DFT results

1. Fr4RhO5 in I4: r²SCAN EFG tensor eigenvalue Vzz for Fr -28.6 ×10²¹ V/m², electric field gradient asymmetry η at the francium nucleus 0.92, EFG tensor eigenvalue Vzz for Rh 21.5 ×10²¹ V/m², electric field gradient asymmetry η at the rhodium nucleus 0.00
2. orthorhombic TiCoPtCu in Pmmm: r²SCAN EFG tensor eigenvalue Vzz for Ti -1.34 ×10²¹ V/m², electric field gradient asymmetry η at the titanium nucleus 0.87, magnitude of the Ti quadrupole coupling constant 8.00 MHz, maximum titanium nuclear quadrupole resonance (NQR) frequency 1.57 MHz, EFG tensor eigenvalue Vzz for Co -3.24 ×10²¹ V/m², electric field gradient asymmetry η at the cobalt nucleus 0.64
3. Tl2GeIBrCl2 in I4mm: r²SCAN+rVV10 EFG tensor eigenvalue Vzz for Ge -1.72 ×10²¹ V/m², electric field gradient asymmetry η at the germanium nucleus 0.00, magnitude of the Ge quadrupole coupling constant 8.16 MHz, maximum germanium nuclear quadrupole resonance (NQR) frequency 1.36 MHz, EFG tensor eigenvalue Vzz for I 14.3 ×10²¹ V/m², electric field gradient asymmetry η at the iodine nucleus 0.00
4. monoclinic Ba2AgGaS4 in P21/c: r²SCAN+rVV10 EFG tensor eigenvalue Vzz for Ag -8.91 ×10²¹ V/m², electric field gradient asymmetry η at the silver nucleus 0.52, EFG tensor eigenvalue Vzz for Ga 1.97 ×10²¹ V/m², electric field gradient asymmetry η at the gallium nucleus 0.76, magnitude of the Ga quadrupole coupling constant 8.13 MHz, maximum gallium nuclear quadrupole resonance (NQR) frequency 4.44 MHz